Crystal	Space group	System	Theory	Remark	Result	expt.
Mg4Bi2BrCl	P2/m	-	GGA-PBE	doubtful: the cells may differ in a second way, such as a distortion that only some of them made, so their differences needn't come from the stated change	lowest zone-center optical phonon frequency (negative if imaginary) -40.47 cm^-1	-
anti-CdI2-type tungsten semicarbide	-	(0001) biaxial strain, ε = -1.6%	MACE-MPA-0 (machine-learned potential)	-	lowest zone-center optical phonon frequency (negative if imaginary) 83.64 cm^-1	-
Li₃Ga	No. 225	-	PBE+D3	-	lowest zone-center optical phonon frequency (negative if imaginary) 210.2 cm^-1	-
Ga₂BAs₃	No. 156	(0001) biaxial strain, ε = +1%	GGA-PBE	-	lowest zone-center optical phonon frequency (negative if imaginary) 55.96 cm^-1	-
SrTiO₃ (STO)	No. 38	uniaxial strain ∥ [001]: +1.5%	GGA-PBE	-	lowest zone-center optical phonon frequency (negative if imaginary) 93.14 cm^-1; one-third of the trace of the high-frequency dielectric tensor 5.730; zero-frequency electronic refractive index (directional average) 2.394	unstrained SrTiO3 (cubic, Pm-3m): refractive index 2.409 (at 589 nm, synthetic); unstrained SrTiO3 (perovskite, Pm-3m): electronic permittivity 5.2
4H-germanium	-	+2.4% (0001) biaxial strain, out-of-plane dimension fixed	GGA-PBE	-	lowest zone-center optical phonon frequency (negative if imaginary) 45.50 cm^-1	-
LaHfNO2	Imma	-	SevenNet-l3i5 (machine-learned potential)	-	lowest zone-center optical phonon frequency (negative if imaginary) -105.1 cm^-1	-
Pb₂Hg₃SeTe₄	No. 44	-	PET-MAD-S 1.6 (machine-learned potential)	-	lowest zone-center optical phonon frequency (negative if imaginary) 13.23 cm^-1	-
Y₂GaAlO₆	No. 146	-	MACE-MPA-0 (machine-learned potential)	-	lowest zone-center optical phonon frequency (negative if imaginary) 153.6 cm^-1	-
In4AlN2As3	C2	-	GGA-PBEsol	-	lowest zone-center optical phonon frequency (negative if imaginary) 65.68 cm^-1	-
In5GaAs6	P-4m2	at 0.5 GPa	r²SCAN	-	lowest zone-center optical phonon frequency (negative if imaginary) 40.55 cm^-1	-
NaBiZr₂O₆	No. 25	-	SevenNet-l3i5 (machine-learned potential)	-	lowest zone-center optical phonon frequency (negative if imaginary) -51.69 cm^-1	-